Computed values

Formula & Space group & System & experimental value & Theory & CBM effective mass [m_e] \\
\hline
VTlF$_{8}$ & Amm2 & +2% uniaxial strain parallel to [001] & - & PBEsol & 0.50 \\
Pb$_{2}$InYO$_{7}$ & Imma & - & - & optB88-vdW & 0.17 \\
CH$_{8}$N$_{4}$O$_{4}$Te & P-1 & ε$_{biax}$ = +1% in the (100) plane & - & r2SCAN+rVV10 & 0.98 \\
ZrMo2O8 & P-3m1 & at 3 GPa & - & SCAN+rVV10 & 0.86 \\
MgCdZn2S4 & R3m & - & - & LDA & 0.17 \\
87R-SiC & R3m & ε$_{biax}$ = +0.8% in the (0001) plane & unstrained SiC (α, P63mc): electron mass = 0.6 m_e (averaged effective mass) & GFN1-xTB (tight binding) & 0.62 \\
Al$_{2}$Ga$_{2}$NP$_{3}$ & Cm & ε$_{biax}$ = +1% in the (100) plane & - & TPSS & 0.33 \\
AlScLu$_{2}$O$_{6}$ & C2/m & +1.5% uniaxial strain parallel to [010] & - & r2SCAN & 0.61 \\